Simulation summary

HfO$_{2}$ in the polar orthorhombic Pca2_1 structure with Se substituted on 1.56% of the anion sites, Hf$_{32}$O$_{63}$Se cell at its equilibrium lattice parameters / r2SCAN+rVV10 / crystallographic density: 10.537 g cm⁻³ / effective polar phonon frequency ω$_{eff}$: 304 1/cm
C (space group Fd$\bar{3}$m), Fe$_\text{C}$ defect, charge -1, spin 1/2, about C3v symmetry, nucleus: Fe with 4 C at 1.75 Å, part of the defect and with the most spin / HSE06 / spin-up minus spin-down electron count in the atom's Voronoi cell: 0.691 electrons / s-orbital spin population in the atom's PAW sphere: 0.006 electrons / integrated p spin density inside the atomic PAW sphere: 0.077 electrons / integrated d spin density inside the atomic PAW sphere: 0.588 electrons
Mo(N(CH$_{3}$)$_{2}$)4(NH$_{3}$)* ⟶ Mo(N(CH$_{3}$)$_{2}$)4* + NH$_{3}$* at the Mo/N-terminated β-phase Mo$_{2}$N(001) surface / harmonic transition-state theory on RPBE//rev-vdW-DF2 (remark: the barrier may be far too high, as the path may not begin at the reactant's lowest pose; no saddle, as the path falls straight to the products; further bonds break past the saddle) / decadic logarithm of the forward rate coefficient in s⁻¹ at 200 °C: 8.6 / decadic logarithm of the forward rate coefficient in s⁻¹ at 300 °C: 9.4 / decadic logarithm of the forward rate coefficient in s⁻¹ at 400 °C: 10.0
the aqueous cleavage of the Si-O bond of Si(OH)3-OH by H3PO4, 6 further explicit waters, etchant at 1 mol/L, associative path / ωB97M-V/SMD//B3LYP-D4 (remark: this method missed its lab check) / electronic energy change from the isolated reactants to the product complex: -50.2 kJ/mol
HfO2 (space group Pca21), W on Hf's site, charge -2, spin 1, about C1 symmetry, nucleus: W with 6 O at 2.09 to 2.32 Å and 1 Hf at 2.88 Å, part of the defect and with the most spin / PBEsol on HSE06 geometries (remark: transition-metal guests' couplings missed their lab check; this charge is never the stable one; the electron may be partly the host's own; the orbital term is left out, and may be large; the isotropic part lacks core polarization) / anisotropic ¹⁸³W hyperfine coupling constant b (A∥ = a + 2b): 7.76 MHz
a-ZnSnO$_{3}$, reaction Sn-O + HF → Sn-F + H-O of one molecule with one Sn-O bond, one bond chosen for a low-lying TS, d(Sn–O) = 2.05 Å, ∠Sn–O–Sn = 109° and 144° from this bond, 6 O on the attacked Sn, 3 Sn on the leaving O / r2SCAN+rVV10 (remark: a learned potential made the glass; rough, as the saddle's unstable mode wasn't resolved; the attacked bond doesn't fully break; the energy may include a settling of the glass) / zero-point correction to E$_{TS}$, with the free gas and the empty glass as reference: 0.02 eV
beta-Si$_{3}$N$_{4}$, Hf$_\text{Si}$–O$_\text{i}$ pair, charge 0, atom: N with 1 O at 1.49 Å, 2 Si at 1.76 Å and 1 Hf at 2.15 Å, 1.5 Å from the defect / HSE06 ΔSCF on r2SCAN geometries (remark: such values missed their lab check) / nitrogen 1s core-electron binding energy minus its value at the same site in the defect-free lattice: 1.98 eV / N 1s core-level binding energy shift relative to the average over N sites in the perfect crystal: 2.08 eV
transition state of the gas-phase ligand exchange Zr(N(CH3)2)4 + BH3 → ZrH(N(CH3)2)3 + BH2N(CH3)2, singlet channel, step 2 out of 2 / ωB97X-D3(BJ) / magnitude of the imaginary vibrational frequency: 97 1/cm / total Hirshfeld charge of the reactant 1 fragment: 0.25 e
gas-phase protolysis Pt(CH3)3Cp + PH3 → Pt(CH3)2(PH2)Cp + CH4 / r2SCAN-D4//ωB97X-D3(BJ) (remark: the same calculation in ωB97M-V missed its lab check on activation energies) / ΔH‡ (298 K, singlet path, vs. separated reactants): 139.0 kJ/mol
α-cristobalite SiO2(101) with 4.9 single silanols per nm², band of the O-H stretch of weakly hydrogen-bonded OH bonded to Si (one mode per cell) at the reacting site after the step O-H* + Hf(MeCp)2Me(OMe) → O-Hf(MeCp)Me(OMe)* + MeCpH, 1.6 nm² cell / PBEsol (remark: not checked against measurements; the product may have lower forms) / IR intensity per cell with the field normal to the surface: 0.1 km/mol
Al(C$_{2}$H$_{5}$)$_{3}$* dissociation to Al(C$_{2}$H$_{5}$)$_{2}$* and C$_{2}$H$_{5}$* on Al–Rh-terminated RhAl(110) with an adlayer of 15.8 Al atoms nm⁻², in-plane cell area 1.01 nm² / rev-vdW-DF2 (remark: the surface itself rearranges) / r(Al···C) of the scissile bond in the transition structure: 2.80 Å / abs(ν$_{imag}$) at the TS, rigid slab: 21 1/cm / zero-point energy contribution to the forward activation barrier: -0.01 eV
SiHCl$_{3}$* → SiCl$_{3}$* + H* step on RhSi(011) with Si termination, MnP prototype, axes b < a < c, and 20.2 Rh per nm² preadsorbed, in-plane cell area 1.58 nm² / r2SCAN+rVV10//rev-vdW-DF2 (remark: the same calculation in rev-vdW-DF2 missed its lab check on clean surfaces' barriers; an adsorbed state may be short-lived; it may split as it lands; the path may rise further; only an estimate, as no saddle converged; further bonds break past the saddle) / reaction barrier measured from the adsorbed reactant: 0.20 eV
reaction Rh(cod)(Cp)* → Rh(Cp)* + cod* on Rh(111) precovered with 7.6 CO per nm², 1.57 nm² cell, cod: 1,5-cyclooctadiene / harmonic transition-state theory on optB88-vdW//rev-vdW-DF2 (remark: the same calculation in rev-vdW-DF2 missed its lab check on clean surfaces' barriers; the barrier may be too high, as the path starts above the reactants' lowest state; DFT didn't follow the whole path; may be too fast, as any rise to the separated fragments isn't counted) / decadic logarithm of the forward rate coefficient in s⁻¹ at 200 °C: -8.6 / decadic logarithm of the forward rate coefficient in s⁻¹ at 300 °C: -4.8 / decadic logarithm of the forward rate coefficient in s⁻¹ at 400 °C: -2.2
Hf$_{0.5}$Zr$_{0.5}$O$_{2}$:Be (Pca2₁, 3.12% cation-site substitution, 1.56% of O sites vacant for charge balance), (111)-oriented film at -2% biaxial strain, single Zr$_{16}$Hf$_{15}$BeO$_{63}$ special quasirandom structure, lowest unconstrained polarization-switching path found for 32 formula units / PBEsol (remark: not checked against measurements) / energy barrier for polarization reversal: 20.4 meV per formula unit
Ti (space group P6$_{3}$/mmc), freestanding 3.01 nm thick membrane with (0001) surface orientation, made, 13-atomic-layer film with current flowing along [1$\bar{1}$00] at 300 K / r2SCAN (remark: not checked against measurements; magnetic here, unlike the bulk, perhaps spuriously; functionals differ widely on its moments) / G$_{ball}$/W (ΔE$_{F}$ = -0.2 eV): 19.6 G₀/nm / G$_{ball}$/W (ΔE$_{F}$ = -0.1 eV): 20.3 G₀/nm / G$_{ball}$/W (ΔE$_{F}$ = +0.1 eV): 25.6 G₀/nm / G$_{ball}$/W (ΔE$_{F}$ = +0.2 eV): 33.0 G₀/nm
HfZrO$_{4}$ (space group Pc), S$_\text{O}$ defect, O site, CN = 2 Hf + 1 Zr, ⟨d⟩ = 2.11 Å, M = 0 μB (q = +2) and 1 μB (q = +1), metastable geometry for q = +1 / HISS (remark: a lower electronic state was found; one charge is never the lowest (negative U); the carrier changes its orbital on the way; one vibration describes it poorly; the host also self-traps holes; such barriers missed their lab check, and real ones can be far lower) / classical hole capture barrier at charge +1 from the configuration coordinate diagram: 0.00 eV / activation barrier for capture of a hole at charge +1, Marcus model: 0.00 eV
clean Cu(110), ordered monolayer of the carboxylic acid C19H38O2 (R-COOH → RCOO* + ½ H2, R = octadecyl), 1-molecule cell, 3.72 molecules/nm² / rev-vdW-DF2 (remark: this kind of calculation missed its lab check) / adlayer thickness from the outermost atom of the uncoated surface to that of the adsorbates, disregarding hydrogen: 18.1 Å
Σ11 (113)[1-10] symmetric tilt grain boundary in fluorite NiSi2, loaded normal to the GB at 0 K, lateral dimensions fixed, 42-site bicrystal, minimum width 3.8 Å, GB spacing 12 Å, 450 eV cutoff, strain relative to the clean bicrystal length, tension positive / RPBE / axial stress at an applied strain of 0%: 0.5 GPa / axial stress at an applied strain of 3%: 5.8 GPa / axial stress at an applied strain of 6%: 10.0 GPa / axial stress at an applied strain of 9%: 13.2 GPa / axial stress at an applied strain of 12%: 15.7 GPa
clean Al(111), reaction WCl5 → WCl4* + Cl* (dissociative adsorption), A = 1.10 nm² per surface cell / r2SCAN+rVV10 / Bader charge on the reacting Al atom in the transition state: 0.46 e / Bader charge on the reacting W atom in the transition state: 0.43 e / Bader charge on the reacting Cl atom in the transition state: -0.81 e
Cu substituting for Al at the RuAl(110)/Si-terminated 3C-SiC(111) coincidence interface, area per solute 1.64 nm², supercell with 13:20 surface cells, rotation angle 16.1°, in-plane strains in SiC of 0.8% and -1.3% / r2SCAN (remark: not checked against measurements; an idealized interface, with no sites tried inside the SiC; the host has moments that may be an artifact; includes a transfer of charge that parted faces wouldn't have) / FS segregation energy on the SiC side of the fracture with respect to substitutional solute in bulk RuAl (negative favors segregation): 1.15 eV
the reaction Zn(C2H5)2* → Zn(C2H5)* + C2H5* on Ir(111) precovered with 2.5 Me-amd per nm², 1.61 nm² cell, Me-amd: N,N'-dimethylacetamidinate / harmonic transition-state theory on optB88-vdW//rev-vdW-DF2 (remark: the same calculation in rev-vdW-DF2 missed its lab check on clean surfaces' barriers; an adsorbed state may be short-lived; the saddle is mainly another motion than the bond's breaking; may be too fast, as any rise to the separated fragments isn't counted) / decadic logarithm of the forward rate coefficient in s⁻¹ at 200 °C: 11.8 / decadic logarithm of the forward rate coefficient in s⁻¹ at 300 °C: 11.9 / decadic logarithm of the forward rate coefficient in s⁻¹ at 400 °C: 12.0
Co$_{2}$Si (space group Pnma), vacancies created by randomly removing Co atoms, 5% Co-site defects, equivalent to 3.1 in every 100 lattice sites, spins initialized ferromagnetically / PBEsol / volumetric mass density: 7.69 g cm⁻³ / volume dilatation referred to a perfect lattice of as many sites (uncertain by no less than 0.5 percentage points): -1.2 %
gaseous GeMe2F, name: fluorodimethylgermanium / binary-encounter-Bethe (BEB) theory on G0W0 levels//ωB97X-D3(BJ) (remark: not checked against measurements) / electron ionization (EI) cross-section peak energy: 76 eV
interfacial Pd in the Mo(110)/Ta-TaN(0001) coincidence interface (Ta-terminated TaN, WC structure type), solute at its lowest-energy site, one per 1.05 nm², with TaN strained 1.4% and -0.7% to fit a 15:14 surface-cell match at 0.4° rotation / r2SCAN (remark: an idealized interface, with no sites tried inside the TaN) / shortest Pd–Ta interatomic distance involving the solute: 2.71 Å / shortest Pd–Mo interatomic distance involving the solute: 2.72 Å / Bader charge of the Pd solute: -1.02 e / μ$_{Hirshfeld}$(Pd solute): 0.00 Bohr magnetons / V$_{Vor}$(Pd solute): 16.6 Å3